Simulation summary

compound & system & functional & remark & segregation energy ΔE_seg from a bulk Al substitutional site (negative if bound) [eV] \\
\hline
Ti solute at the Σ3 (111)[1-10] STGB in fcc Al & solute swapped for an Al atom 2.3 Å from the plane of the boundary, one per 0.83 nm² of boundary area & r2SCAN & this method missed its lab check; may depend on the cell's size & 0.03 \\